DFT results

amorphous HfO2 with 6.7 OH/nm², reaction Hf(OiPr)4 → Hf(OiPr)3* + OiPr* (Hf(OiPr)4 = tetraisopropoxohafnium), lateral cell area: 2.39 nm²; rev-vdW-DF2//r2SCAN+rVV10 (remark: not checked against measurements; one patch of a glass that a learned potential made; other bonds change too); ΔE_rxn (separated reactants → adsorbed products) -2.22 eV
Cu (111), bare, (1-ethyl-1,4-cyclohexadiene)(ethylbenzene)ruthenium adsorbed, lateral cell area: 1.48 nm²; r2SCAN+rVV10; difference in cell dipole moment, after minus before adsorption (positive if its positive end points outward) 0.94 e Å; work-function shift on adsorption -1.15 eV; zero-point correction to the adsorption energy, ΔE_ZPE -0.06 eV; harmonic adsorption entropy at 250 °C and 1 bar -189 J/(mol K)
amorphous SiO2 with 4.1 F per nm², (1-ethyl-1,4-cyclohexadiene)(ethylbenzene)ruthenium adsorbed, 1.45 nm² cell, gas at 10 Pa; transition-state theory on optB88-vdW//r2SCAN+rVV10 (remark: not checked against measurements; crowded by its periodic images; one patch of a glass that a learned potential made; the slab has a lower form); log₁₀ of the equilibrium fractional surface coverage of the undissociated molecule at 250 °C, reactions excluded -4.1
amorphous Al2O3 with 7.2 OH/nm², reaction O-[C4H11Si]* + MoO2Cl2 → O-MoOCl2(O[C4H11Si])* at a full inhibitor layer of butylsilane (bound by SiH3(nBu) + H* → SiC4H11* + H2; 2.7 per nm²), less one molecule per cell,, lateral cell area: 1.11 nm²; HSE06-D3(BJ)//r2SCAN+rVV10 (remark: not checked against measurements; one patch of a glass that a learned potential made; the slab has a lower form); ΔE_rxn (separated reactants → adsorbed products) -1.30 eV
W (110), bare, Si2Cl6 adsorbed on a full inhibitor layer of aniline (bound by aniline → C6H6N* + ½ H2; 2.7 per nm²), less one molecule per cell,, surface cell area 1.48 nm², p = 10 Pa; transition-state theory on optB88-vdW//r2SCAN+rVV10 (remark: not checked against measurements; with estimated vibrations); log₁₀ of the equilibrium fractional surface coverage of the undissociated molecule at 400 °C, reactions excluded -7.1
bare Mo(110), MoF6 adsorbed on a full inhibitor layer of 3-hexyne (bound by hexyne → C6H9* + ½ H2; 3.3 per nm²), 1.54 nm² cell; r2SCAN+rVV10 (remark: not checked against measurements; it binds more strongly between the inhibitors; the adsorbed precursor is ionized, so this holds only at about one per cell); energy of molecular adsorption, with negative values meaning bound -1.50 eV
amorphous MoO3 with 4.1 OH per nm² (a model of molybdenum's native oxide), carrying the product of O-H* + Ru(EtCp)(NC4H4) → O-Ru(EtCp)* + pyrrole, reaction Ru(EtCp)* + H2 → RuH(EtCp)* + H* (with that H on an atom that held the fragment), surface cell area 1.46 nm², p = 10 Pa; transition-state theory on HSE06-D3(BJ)//r2SCAN+rVV10 (remark: not checked against measurements; from a constrained structure, not a true saddle; one patch of a glass that a learned potential made; the precursor's own reaction is doubtful; the product can fall back, so it assumes a further step that takes 1 s; with estimated vibrations); log10(r_net / s⁻¹) per site at 150 °C, competing reactions neglected -4.9; log10(r_net / s⁻¹) per site at 250 °C, competing reactions neglected -5.1; log10(r_net / s⁻¹) per site at 350 °C, competing reactions neglected -5.9; log10(r_net / s⁻¹) per site at 450 °C, competing reactions neglected -6.5
Co (0001), bare, reaction Mo(NtBu)2(NMe2)2 → C12H29MoN4* + H* (by C-H scission; Mo(NtBu)2(NMe2)2 = bis(tert-butylimido)bis(dimethylamido)molybdenum), surface cell area 1.47 nm², p = 10 Pa; transition-state theory on rev-vdW-DF2//r2SCAN+rVV10 (remark: this method missed its lab check on sticking probabilities; assumes that the H is carried off; with estimated vibrations); log10(r_net / s⁻¹) per site at 150 °C, competing reactions neglected 4.2; log10(r_net / s⁻¹) per site at 250 °C, competing reactions neglected 4.1; log10(r_net / s⁻¹) per site at 350 °C, competing reactions neglected 4.1; log10(r_net / s⁻¹) per site at 450 °C, competing reactions neglected 4.0
TiN(111) capped by 1 ML O in the next-layer N positions, with one in three O bearing H, reaction O-H* + CoCp(CO)2 → O-Co(CO)2* + CpH (CoCp(CO)2 = dicarbonyl(cyclopentadienyl)cobalt), lateral cell area: 0.93 nm²; r2SCAN+rVV10 (remark: this method missed its lab check on barriers; a structure isn't fully relaxed; an approximate top, which may be no true saddle; its electronic state is in doubt; the path was followed in a higher electronic state); energy barrier with respect to the adsorbed state 1.17 eV; E_TS − E(separated reactants) 0.19 eV
Ru (0001), bare, (cyclopentadienyl)tris(dimethylamido)hafnium adsorbed on a full inhibitor layer of butyl(dimethylamino)dimethylsilane (bound by SiMe2(nBu)(NMe2) → SiC8H20N* + ½ H2; 1.9 per nm²), lateral cell area: 1.57 nm²; rev-vdW-DF2//r2SCAN+rVV10 (remark: not checked against measurements); energy of molecular adsorption, with negative values meaning bound -0.68 eV
amorphous TiO2 with 4.1 OH per nm², reaction O-H* + TiCl4 → O-TiCl3* + HCl at a full inhibitor layer of (dimethylamino)trimethylsilane (bound by SiMe3(NMe2) + H* → SiC3H9* + C2H7N; 3.4 per nm²), less one molecule per cell,, 1.46 nm² cell, gas at 10 Pa; transition-state theory on optB88-vdW//r2SCAN+rVV10 (remark: not checked against measurements; one patch of a glass that a learned potential made; with estimated vibrations); k_B T² d ln k/dT for the reaction from the adsorbed state at 250 °C 0.67 eV; lg(k/s⁻¹) for the reaction starting from the adsorbed state, 250 °C 6.6; log10 of the reverse rate constant in s⁻¹ at 250 °C 6.9; decadic logarithm of the rate constant for release of the gaseous product from the surface in s⁻¹ at 250 °C 12.7; decadic logarithm of the reaction probability per incident molecule at 250 °C -2.4
Si0.5Ge0.5(100) terminated with OH on the Si atom and H on the Ge atom of every dimer, on alternate sides of the row, Mo(CO)6 adsorbed, lateral cell area: 1.22 nm²; optB88-vdW//r2SCAN+rVV10 (remark: not checked against measurements; one random arrangement of the alloy); energy of molecular adsorption, with negative values meaning bound -0.70 eV